Calculated properties

NbV$_{2}$N [C2/m] / PBEsol (remark: without LO-TO splitting) / highest zone-center phonon 720 cm⁻¹
Sc$_{2}$Mn$_{2}$Al [Immm] / MACE-MPA-0 (machine-learned potential) (remark: without LO-TO splitting) / highest zone-center phonon 275 cm⁻¹